Calculated properties

| formula | space group | case | functional | result |
|---|---|---|---|---|
| tetragonal LaPtAs | I4_1md, no. 109 | (110) in-plane biaxial strain of -1.5% | HSE06 | lowest optical phonon at the zone centre (negative if imaginary) 37.60 cm⁻¹ |
| HfTaN | P3m1 | on the lattice of HfZrN | r2SCAN | lowest optical phonon at the zone centre (negative if imaginary) 82.14 cm⁻¹; resistivity from phonons at 300 K (in the basal plane) 43.37 μΩ cm; resistivity from phonons at 300 K (along c) 26.95 μΩ cm; electron-phonon coupling constant λ 0.319; electrons' mean free path at 300 K 7.871 nm |
| 2H-TaSe2 | P63/mmc | -1.6% uniaxial strain along [1-100] | r2SCAN+D3(BJ) | lowest optical phonon at the zone centre (negative if imaginary) 17.15 cm⁻¹ |
| trigonal CdGeTeO6 | P312, no. 149 | - | PBEsol | lowest optical phonon at the zone centre (negative if imaginary) 120.8 cm⁻¹; mean electronic relative permittivity 4.228; long-wavelength refractive index (mean over directions) 2.056; birefringence (extraordinary less ordinary index) -0.157 |
| AlBN2 | P-4m2 | - | r2SCAN | lowest optical phonon at the zone centre (negative if imaginary) 246.9 cm⁻¹; mean lattice thermal conductivity at 300 K 123.1 W/(m K); lattice thermal conductivity across the c axis at 300 K 142.5 W/(m K); lattice thermal conductivity along the c axis at 300 K 84.42 W/(m K); mean lattice thermal conductivity at 300 K with a single isotope of each element 126.8 W/(m K) |
| tetragonal LaHg3Al | I4mm, no. 107 | with the lattice vectors of LaZn3Al | r2SCAN | lowest optical phonon at the zone centre (negative if imaginary) 41.44 cm⁻¹ |
| PdZnSb2 | P-3m1 | - | SevenNet-l3i5 (machine-learned potential) | lowest optical phonon at the zone centre (negative if imaginary) 58.71 cm⁻¹ |
| tetragonal ordered Cs1.5Rb0.5Te | P-4m2, no. 115 | at 0.5 gigapascals | LDA | lowest optical phonon at the zone centre (negative if imaginary) 35.25 cm⁻¹; mean electronic relative permittivity 3.842; long-wavelength refractive index (mean over directions) 1.960; birefringence (extraordinary less ordinary index) 0.001 |